monoclinic HfO$_2$ in No. 14, Fe$_{\mathrm{Hf}}$, global-minimum configuration found for each charge state by DD-r²SCAN (remark: the spin is unsure; not checked against measurements) => relaxation volume in charge state 0 -2.7 Å^3
H-covered Si(110), reaction GeCl2(g) + H* → GeHCl2* (insertion in a surface bond) at a surface Si atom, periodic surface cell, 1.25 nm² by transition-state theory on r²SCAN+rVV10 (remark: not checked against measurements) => base-10 logarithm of the rate constant (s⁻¹) at 800 °C, with the adsorbed state as the initial state 6.6, base-10 logarithm of the rate constant (s⁻¹) at 1000 °C, with the adsorbed state as the initial state 7.5